r²SCAN+rVV10 run on porous organosilicate glass (SiCOH) with two methyl groups to three Si (modelled as Si27C18O45H54), reaction Si-O + HF → Si-F + H-O of one molecule with one Si-O bond, at one 1.63 Å bond picked for a low product, with the attacked Si bonded to 3 O and 1 C, and the leaving O to 2 Si at an angle of 138° to the bond, with the molecule beside it, before it reacts (remark: the glass is a bond-switching model) finished: partial charge of the attacked silicon from Bader analysis = 3.15 e, Bader charge on the leaving O atom = -1.63 e, Bader charge on the F atom of the molecule = -0.79 e, partial charge (Bader) on the transferred H = 0.75 e